CCSD(T)//ωB97X-D3(BJ) predicts that F⁺ fragment ion production via e⁻ + GaFBr → GaBr + F⁺ + 2e⁻ in the gas phase (remark: not checked against measurements) has a thermochemical threshold energy at 0 K of 20.46 eV.
PBE0-D3(BJ)//ωB97X-D3(BJ) gives electron-impact cracking of Mo(CF3)F5 gas to MoF5⁺ + CF3 + 2e⁻ (remark: not checked against measurements) a thermochemical threshold energy at 0 K of 10.86 eV.
r2SCAN-D4//ωB97X-D3(BJ) predicts that the gas-phase dissociative ionization e⁻ + SiH2(NHMe2) → SiH2 + HNMe2⁺ + 2 e⁻ (remark: not checked against measurements) has a thermochemical threshold energy at 0 K of 9.47 eV.
CCSD(T)//ωB97X-D3(BJ) predicts that the gas-phase DEA reaction RhF2Cl + e⁻ → RhFCl⁻ + F (remark: not checked against measurements) has a thermochemical threshold energy at 0 K of -0.11 eV.